Computed values

With r²SCAN+rVV10, we obtain for the etch step (*O)SiCl3 + HF(g) → *OH + SiCl3F(g) (HF breaking the last Si-O back bond; once the site has reacted with 2 HCl) on chlorine-covered α-cristobalite SiO2(101) at 4.9 Cl atoms/nm² (simulation cell of 1.63 nm²) a slab valence band maximum (VBM) including surface states, relative to vacuum, before reaction of -8.27 eV, an E_LUMO − E_vac of the slab before reaction of -1.70 eV and a change Δp in the outward component of the cell's electric dipole moment from the starting surface to the activated complex of -0.59 e Å.

With r²SCAN+rVV10, we obtain for the etch step (*Si)2SnCl2 + HCl(g) → (*Si)SnCl3 + *SiH (HCl breaking the Sn-Si back bond; once the site has reacted with 1 Cl2; Sn in place of the reacting Si atom) on Si(100)-(2×1):Cl with one Cl per dimer atom (simulation cell of 1.18 nm²) (remark: includes the strain of a crowded layer; its k-points omit Γ, so the gap may be too wide) a slab valence band maximum (VBM) including surface states, relative to vacuum, before reaction of -6.19 eV and an E_LUMO − E_vac of the slab before reaction of -4.85 eV.

With r²SCAN+rVV10, we obtain for the etch step F(g) → F (on the site's own Ge), with none of the surface's bonds parted (the first reaction of F• near the Ge-Ge back bond of (*Ge)3GeCl) on Ge(111), with one Cl on each top Ge atom (1.25 nm² cell) (remark: its k-points omit Γ, so the gap may be too wide) a slab valence band maximum (VBM) including surface states, relative to vacuum, before reaction of -6.28 eV and an E_LUMO − E_vac of the slab before reaction of -4.91 eV.

With r²SCAN+rVV10, we obtain for the etch step *Al + *NH2 + HBr(g) → *Al-Br + NH3(g) (HBr turning NH2 into NH3; once the site has reacted with 1 HBr) on AlN(10-10), with one NH2 on each top Al and one H on each top N (0.93 nm² cell) (remark: the surface itself has a lower, rearranged form) a slab HOMO energy vs. vacuum after reaction, with any gas-phase product removed of -5.29 eV and a vacuum-referenced energy of the slab's lowest unoccupied state after reaction and desorption of any volatile product of -1.48 eV.